DFT results

Compound; Symmetry; System; Functional; Remark; Result
BaAgSi; Immm; -; GGA-PBEsol; -; density of electronic states g(E) within roughly 0.2 eV on either side of the Fermi level 0.647 states/eV per atom
Sc4ZrRh; C2/m; (110) surface, 9.4 Å film; GGA-PBEsol; -; density of electronic states g(E) within roughly 0.2 eV on either side of the Fermi level 1.233 states/eV per atom
ZrTa3Ga2; Fmm2; -; r2SCAN meta-GGA; -; density of electronic states g(E) within roughly 0.2 eV on either side of the Fermi level 0.482 states/eV per atom
Hf3RuPd2; -; (110)-oriented film, ~9 Å thick, outermost Pd replaced by Cu; GGA-PBEsol; -; density of electronic states g(E) within roughly 0.2 eV on either side of the Fermi level 0.852 states/eV per atom
Fe2Ni5(001) slab; C2/c; 12.7 Å thick layer; r2SCAN meta-GGA; -; "density of electronic states g(E) within roughly 0.2 eV on either side of the Fermi level 0.894 states/eV per atom; spin polarisation near the Fermi level -66.79 %; largest local spin magnetic moment μ_spin 3.299 μ_B"
Sc4Ag2CuAl(11-20) slab; R-3m; 11.8 Å thick layer; HSE06 hybrid DFT; -; density of electronic states g(E) within roughly 0.2 eV on either side of the Fermi level 0.671 states/eV per atom
tungsten dioxide (WO2); Fm-3m; -; GGA-PBEsol; -; "density of electronic states g(E) within roughly 0.2 eV on either side of the Fermi level 1.407 states/eV per atom; average band velocity magnitude at EF 2.107 10⁵ m/s"
Si3C; Cmcm; -; rev-vdW-DF2; -; density of electronic states g(E) within roughly 0.2 eV on either side of the Fermi level 0.101 states/eV per atom
HfZr3S6(010) slab; C2/m; 10.7 Å thick layer; GGA-PBEsol; -; density of electronic states g(E) within roughly 0.2 eV on either side of the Fermi level 0.454 states/eV per atom
RhAg2Zn5; I4/mmm; -; r2SCAN meta-GGA; -; density of electronic states g(E) within roughly 0.2 eV on either side of the Fermi level 0.282 states/eV per atom
Sb3Se4; R-3m; -; MS0; -; density of electronic states g(E) within roughly 0.2 eV on either side of the Fermi level 0.408 states/eV per atom
W3GaAl3Ge2; C2; -; GGA-PBEsol; -; "density of electronic states g(E) within roughly 0.2 eV on either side of the Fermi level 0.313 states/eV per atom; arithmetic mean of the Voigt and Reuss shear moduli 112.0 GPa; Young's modulus (Voigt–Reuss–Hill average) 279.4 GPa; Poisson's ratio νH in the Hill approximation 0.247; polycrystalline longitudinal sound velocity 5.626 km s⁻¹; isotropic aggregate VS 3.263 km s⁻¹"
ScNiAl2; -; (001)-oriented film, ~13 Å thick, outermost Al replaced by Zn; DFT-LDA; doubtful: the average over energy may be far from the value at the Fermi level itself, and can even change the other way; density of electronic states g(E) within roughly 0.2 eV on either side of the Fermi level 0.600 states/eV per atom
CaMgZn2Al(100) slab; I-4m2; 12.6 Å thick layer; MVS; -; density of electronic states g(E) within roughly 0.2 eV on either side of the Fermi level 0.533 states/eV per atom
cubic chromium nitride(001) slab; -; 6.1 Å thick layer; LDA (VWN); not the ground state; "density of electronic states g(E) within roughly 0.2 eV on either side of the Fermi level 0.922 states/eV per atom; spin polarisation near the Fermi level 28.90 %; largest local spin magnetic moment μ_spin 1.609 μ_B"
rock-salt TaC; Fm-3m; -; rev-vdW-DF2; -; "density of electronic states g(E) within roughly 0.2 eV on either side of the Fermi level 0.312 states/eV per atom; average band velocity magnitude at EF 9.606 10⁵ m/s"
Ir2Pt(010) slab; Cmcm; 11.6 Å thick layer; GGA-PBEsol; -; density of electronic states g(E) within roughly 0.2 eV on either side of the Fermi level 1.094 states/eV per atom
FeCo2Ni2(10-11) slab; R-3m; 8.5 Å thick layer; r2SCAN meta-GGA; -; "density of electronic states g(E) within roughly 0.2 eV on either side of the Fermi level 0.951 states/eV per atom; spin polarisation near the Fermi level -69.76 %; largest local spin magnetic moment μ_spin 3.092 μ_B"
Cr5Rh; P4/mmm; -; GGA-PBEsol; doubtful; "density of electronic states g(E) within roughly 0.2 eV on either side of the Fermi level 0.962 states/eV per atom; spin polarisation near the Fermi level 12.99 %; largest local spin magnetic moment μ_spin 1.038 μ_B"
CoNi2; -; (001) film, about 10 Å thick, with Ru for the outermost Ni; r2SCAN meta-GGA; -; "density of electronic states g(E) within roughly 0.2 eV on either side of the Fermi level 0.842 states/eV per atom; spin polarisation near the Fermi level -64.00 %; largest local spin magnetic moment μ_spin 2.079 μ_B"
Rh2In2Sn; -; (10-10)-oriented film, ca. 8 Å thick, in the ordered crystal's own setting, outermost In sites occupied by Al; optB88-vdW; doubtful; density of electronic states g(E) within roughly 0.2 eV on either side of the Fermi level 0.523 states/eV per atom
TaZn8(100) slab; I4/mmm; 4.1 Å thick layer; r2SCAN meta-GGA; -; density of electronic states g(E) within roughly 0.2 eV on either side of the Fermi level 0.569 states/eV per atom
MgY2S3(110) slab; I4/mmm; 10.7 Å thick layer; r2SCAN+SOC; -; density of electronic states g(E) within roughly 0.2 eV on either side of the Fermi level 0.343 states/eV per atom
tin carbide (SnC); R-3m; (11-20) slab, 7.1 Å thick layer; r2SCAN meta-GGA; -; density of electronic states g(E) within roughly 0.2 eV on either side of the Fermi level 0.158 states/eV per atom
RuPtNi2(100) slab; I-4m2; 5.4 Å thick layer; r2SCAN meta-GGA; -; density of electronic states g(E) within roughly 0.2 eV on either side of the Fermi level 1.558 states/eV per atom
Fe4Ge(110) slab; I4/m; 13.1 Å thick layer; r2SCAN meta-GGA; -; "density of electronic states g(E) within roughly 0.2 eV on either side of the Fermi level 0.712 states/eV per atom; spin polarisation near the Fermi level -47.32 %; largest local spin magnetic moment μ_spin 2.878 μ_B"
IrNi5(010) slab; Cm; 6.4 Å thick layer; GGA-PBEsol; -; "density of electronic states g(E) within roughly 0.2 eV on either side of the Fermi level 1.650 states/eV per atom; spin polarisation near the Fermi level -55.92 %; largest local spin magnetic moment μ_spin 0.808 μ_B"
TaCo(110) slab; Cmcm; 12.7 Å thick layer; WC; -; density of electronic states g(E) within roughly 0.2 eV on either side of the Fermi level 1.090 states/eV per atom
TaRu5Si4; -; (101)-oriented film, thickness ≈ 9 Å, indices referred to the ordered cell; r2SCAN meta-GGA; -; density of electronic states g(E) within roughly 0.2 eV on either side of the Fermi level 0.437 states/eV per atom
MnFe4Co; P3m1; (11-20) surface, 3.6 Å film; HSE06 hybrid DFT; doubtful: a missing or small moment may come from starting with too little spin, or none; density of electronic states g(E) within roughly 0.2 eV on either side of the Fermi level 0.474 states/eV per atom
UCuAs2; P4/nmm; -; DFT-LDA; -; "density of electronic states g(E) within roughly 0.2 eV on either side of the Fermi level 1.794 states/eV per atom; spin polarisation near the Fermi level 80.49 %; largest local spin magnetic moment μ_spin 1.785 μ_B"
ScZr4In; Cmmm; (010) surface, 7.1 Å film; mBEEF; -; density of electronic states g(E) within roughly 0.2 eV on either side of the Fermi level 1.822 states/eV per atom